Calculated properties

Crystal	Symmetry	Theory	Remark	ΔH$_f$ [eV/atom]
LuGaNb2O8	Cm	MACE-MPA-0 (machine-learned potential)	-	-2.83
La$_2$PdCu	Amm2, #38	HSE	doubtful: it includes the strain energy of another functional's geometry	-0.56